Calculated properties

ordered Cd2Sn0.5Si0.5O4 in P2/m, no. 10 was studied in HISS (remark: doubtful: the cell and its end members may not have kept one structure), where its mixing energy relative to Cd2SnO4 and Cd2SiO4 in the Pbam structure equals 24.03 meV atom⁻¹.